Calculations on Ir-193 Moessbauer spectrometry of orthorhombic Tm3Ir (space group Pnma) with r2SCAN yield an isomer shift against Ir metal (Ir) of 2.76 mm/s.
Calculations on cubic HfMn4Al (space group F-43m) with r2SCAN yield a log moment slope with log volume of 2.09 and a hydrostatic bulk modulus of 81.0 GPa.
With r²SCAN+U+rVV10, we obtain for monoclinic CoMn2O6 (space group C2/m) a gap slope with pressure of -46.3 meV/GPa, a calculated gap slope with log volume of 2.14 eV, a calculated least direct gap slope with log volume of 1.23 eV, a log moment slope with log volume of 0.16 and a hydrostatic bulk modulus of 46.2 GPa.
With r2SCAN, we obtain for Al4Pu4O11 (space group Pm) a nearest neighbours (Al–O) of 1.86 Å and a nearest neighbours (Pu–O) of 2.44 Å.
Calculations on orthorhombic Na2ZnRhF7 (space group Imma) with r2SCAN yield a mean Bader basin volume (Na) of 8.9 Å³, a mean Bader basin volume (Zn) of 8.3 Å³, a mean Bader basin volume (Rh) of 12.4 Å³ and a mean Bader basin volume (F) of 14.5 Å³.
With r2SCAN, we obtain for monoclinic Ti8CN2 (space group C2/m) a reflectance (450 nm) of 49 %, a reflectance (550 nm) of 51 %, a reflectance (633 nm) of 51 % and a reflectance (650 nm) of 51 %.
With r²SCAN+rVV10, we obtain for RbTl2NpCl8 (space group P2/m) a sizes of spin moments (with spin-orbit coupling, Np) of 2.60 μB and a net spin moment (with spin-orbit coupling) of 1.88 μB per formula unit.
With r2SCAN, we obtain for orthorhombic GaZr6N4 (space group Cmcm) a field gradient Vzz (Ga) of 4.07 ×10²¹ V/m², a field gradient's asymmetry (Ga) of 0.05, a quadrupole coupling size (Ga) of 16.8 MHz and a highest NQR line (Ga) of 8.41 MHz.
With r2SCAN, we obtain for Ag2In3 (space group P-3m1) (remark: elastically unstable) an elastic constant (C11) of 76.9 GPa, an elastic constant (C12) of 61.5 GPa, an elastic constant (C13) of 45.4 GPa, an elastic constant (C33) of 68.7 GPa, an elastic constant (C44) of 6.3 GPa and an elastic constant (C14) of -8.4 GPa.
Calculations on tetragonal YPdB4 (space group I4/mmm) with r2SCAN yield an electrons per atom (filled shells, Y 4d) of 1.8, a band centre from the Fermi level (filled shells, Y 4d) of -3.83 eV, an electrons per atom (filled shells, Pd 4d) of 8.9, a band centre from the Fermi level (filled shells, Pd 4d) of -4.38 eV, an electrons per atom (filled shells, B 2p) of 2.5 and a band centre from the Fermi level (filled shells, B 2p) of -4.99 eV.
Calculations on monoclinic C12H16O2 (space group P2_1/c) with HSE06 yield a calculated least direct gap of 5.10 eV and a calculated band gap with spin-orbit coupling of 5.06 eV.
Calculations on trigonal CaMg2MnH8 (space group P-3m1) with r2SCAN yield a mean Bader charge (Ca) of 1.55 e, a mean Bader charge (Mg) of 1.67 e, a mean Bader charge (Mn) of 0.37 e and a mean Bader charge (H) of -0.66 e.
Calculations on tetragonal PbBrF (space group P4/nmm) with r2SCAN yield a bulk over shear modulus of 2.25, a longitudinal sound speed of 2.85 km/s, a transverse sound speed of 1.51 km/s, a mean sound speed of 1.69 km/s, a Debye temperature of 178 K and a minimum lattice thermal conductivity of 0.41 W/(m K).
Calculations on BaPt2Sn2 (space group P21/m) with r2SCAN yield a volume of 24.3 Å³/atom.
With r2SCAN, we obtain for Pd4Cu5Au (space group P4/mmm) a mean interband ε2 from 800 to 2500 nm of 31.
Calculations on hexagonal Y3Ni2PtIn3 (space group P-62m) with r2SCAN yield a field gradient Vzz (Y) of -0.64 ×10²¹ V/m², a field gradient's asymmetry (Y) of 0.42, a field gradient Vzz (Ni) of 6.82 ×10²¹ V/m², a field gradient's asymmetry (Ni) of 0.00, a quadrupole coupling size (Ni) of 26.7 MHz and a highest NQR line (Ni) of 13.4 MHz.